First-principles data

Task: estimate the r²SCAN result for a MgSSnTe(11$\bar{2}$0) slab [R3m, #160] (slab thickness = 6.1 Å).
Answer: ionisation energy 5.00 eV

Q: What does r²SCAN give for Ag incorporated on the Li sublattice (Ag$_\text{Li}$) (site 1 of 2) in Li$_{6}$CuAl intermetallic [P$\bar{6}$m2, #187] (5.56% Ag doping)?
A: The mean dopant-site bond length (CN = 12) is 2.787 Å and the relative change in volume per atom is -1.542 %.

Q: What does PBEsol give for the (11-20) surface of In4NP3 [R3m] (10.2 Å film) (remark: doubtful: it includes the strain energy of another functional's geometry)?
A: The surface energy σ is 0.56 J m-2.

Task: estimate the PBE result for the (11-20) surface of CdZn4S5 [R3m] (7.7 Å film).
Answer: electron affinity χ 3.49 eV

Q: What does WC give for a CsCl-type TaW(110) slab (slab thickness = 11.5 Å)?
A: The average DOS within approximately ±0.2 eV of the Fermi level is 0.796 states/eV per atom.

Q: What does PBE give for Ga$_{2}$NP [P3m1, #156]?
A: The E$_{form}$ is -0.18 eV/atom.

Task: estimate the PBE result for a GePdPtSi(010) slab [Pmc2$_{1}$, #26] (slab thickness = 12.3 Å).
Answer: mean distance to the closest neighbouring atom 2.437 Å, slab thickness between the outermost nuclei 11.01 Å and separation of the closest pair of atoms 2.350 Å

Q: What does r²SCAN give for a neutral Ta vacancy in TaSiC2 [R3m] (28-atom cell)?
A: The average outward displacement of the defect's nearest neighbors is 0.093 Å and the max. displacement of host atoms is 0.096 Å.

Task: estimate the SevenNet-0+D3(BJ) (machine-learned potential) result for Cs$_{3}$FS [Pm$\bar{3}$m, #221].
Answer: highest Γ-point phonon frequency of the simulation cell 252.4 1/cm

Q: What does SevenNet-0 (machine-learned potential) give for AsNbPTa [Imm2, #44]?
A: The E$_{form}$ is -0.73 eV/atom.

Task: estimate the PBEsol result for CGeSn$_{2}$ [P3m1, #156].
Answer: average DOS within approximately ±0.4 eV of the Fermi level 0.215 states/eV per atom

Q: What does PET-OMAD-S (machine-learned potential) give for a neutral Al monovacancy (V$_\text{Al}$) (site 1 of 4) in KLaAl$_{8}$ intermetallic [C2/m, #12] (30-atom cell, chemical potentials of the pure elements)?
A: The E$_{f}$ is 0.69 eV.

Q: What does MACE-MPA-0 (machine-learned potential) give for the tantalum niobium oxide TaNbO$_{5}$ [P$\bar{1}$, #2]?
A: The cell volume per atom is 12.6 Å³ per atom.

Task: estimate the PBEsol result for Ni$_{2}$Cu$_{5}$ intermetallic [C2/m, #12].
Answer: separation of the closest pair of atoms 2.471 Å

Task: estimate the PBE+D3(BJ) result for Pb substituting for Ga (site 3 of 4) in Ga4Se3S [P3m1] (1 in 16) (remark: doubtful: the moment doesn't fit the electron count, so bands are partly filled on this k-mesh).
Answer: net μ$_{spin}$ per cell 0.667 μB and maximum local spin moment 0.091 μB

Task: estimate the PBE result for an AsIn$_{3}$NP(11$\bar{2}$0) slab [P3m1, #156] (slab thickness = 4.0 Å) (remark: doubtful: it includes the strain energy of another functional's geometry).
Answer: surface energy σ 0.31 J m-2

Q: What does PBEsol give for neutral interstitial Zr (Zr$_\text{i}$) in barium zirconium tin oxide Ba$_{2}$ZrSnO$_{6}$ [P4/mmm, #123] (30-atom cell, chemical potentials of the pure elements) (remark: doubtful)?
A: The E$_{f}$ is 5.82 eV.

Task: estimate the PBE0@PBE result for a (100)-oriented surface of indium aluminum arsenide In$_{2}$AlAs$_{3}$ [I$\bar{4}$m2, #119] (slab thickness = 6.4 Å).
Answer: calculated E$_{g}$ 1.64 eV

Task: estimate the r²SCAN result for Ge$_{2}$N$_{4}$Sn [I$\bar{4}$2d, #122].
Answer: orientationally averaged electronic relative permittivity ε$_{r}$,∞ 5.840 and n$_{avg}$ (long-wavelength limit, mean over directions) 2.417

Q: What does PBEsol give for a COZr$_{2}$(110) slab [P4/mmm, #123] (slab thickness = 6.9 Å)?
A: The surface energy σ is 1.48 J m-2.

Q: What does PBEsol give for a BiBrCdO$_{2}$(010) slab [P2$_{1}$/m, #11] (slab thickness = 6.3 Å)?
A: The electron affinity χ is 3.08 eV.

Q: What does HSE06@PBE give for ZnSiN$_{2}$ (zinc silicon nitride) [R$\bar{3}$m, #166]?
A: The calculated E$_{g}$ is 3.61 eV.

Task: estimate the r²SCAN result for a neutral Si monovacancy (V$_\text{Si}$) in Ta$_{2}$Si (ditantalum silicide) [Fm$\bar{3}$m, #225] (calculated in a cell of 24 atoms).
Answer: average DOS within approximately ±0.4 eV of the Fermi level 0.598 states/eV per atom

Task: estimate the r²SCAN result for a (101)-oriented surface of Sc$_{2}$Co intermetallic [I4/mcm, #140] (slab thickness = 10.5 Å) (remark: doubtful: it includes the strain energy of another functional's geometry).
Answer: surface energy σ 1.44 J m-2

Q: What does r²SCAN+D3(BJ) give for a 2D form of Se$_{2}$SnTe$_{2}$Ti [Pm, #6] (1L)?
A: The mean distance to the closest neighbouring atom is 2.666 Å, the vertical height h between the lowest and highest atoms is 3.422 Å, the a-axis length is 3.742 Å and the b-axis lattice constant is 6.839 Å.

Q: What does r²SCAN give for Sb incorporated on the Se sublattice (Sb$_\text{Se}$) in Cd$_{2}$SeTe [P3m1, #156] (site fraction 1/9)?
A: The a-axis length is 4.495 Å, the length of lattice vector c is 7.387 Å, the mean dopant-site bond length (CN = 4) is 2.755 Å and the relative change in volume per atom is 0.892 %.

Task: estimate the RPBE result for Sn6Ge8SiC5 [Pm] (remark: doubtful: it includes the strain energy of another functional's geometry).
Answer: E$_{form}$ 0.65 eV/atom

Q: What does PBE give for Mg4Te3Se [P-43m]?
A: The static ε$_{r}$ is 7.9.

Q: What does PBE give for Ni$_{2}$Al$_{5}$ intermetallic [R$\bar{3}$m, #166]?
A: The lowest optical phonon frequency at Γ (imaginary shown as negative) is 67.00 1/cm.

Q: What does revPBE give for a (110)-oriented surface of AgPb intermetallic [Pm$\bar{3}$m, #221] (slab thickness = 10.3 Å)?
A: The average DOS within approximately ±0.2 eV of the Fermi level is 0.512 states/eV per atom.

Q: What does HSE06@PBE give for a (11$\bar{2}$0)-oriented surface of indium aluminum nitride InAlN$_{2}$ [P3m1, #156] (slab thickness = 5.0 Å)?
A: The calculated E$_{g}$ is 1.79 eV.
When Al0.5In0.5N (alloy, wurtzite, P63mc) is measured, the optical gap is 2.56 eV (film, sputtered on sapphire, degenerate n-type 10^20-10^21 cm-3, Burstein-Moss shifted).

Task: estimate the PBEsol result for Pb incorporated on the Nb sublattice (Pb$_\text{Nb}$) (site 1 of 3) in hafnium tantalum niobium nitride HfTa$_{2}$Nb$_{3}$N$_{6}$ [Pm, #6] (site fraction 1/6).
Answer: average DOS within approximately ±0.4 eV of the Fermi level 0.284 states/eV per atom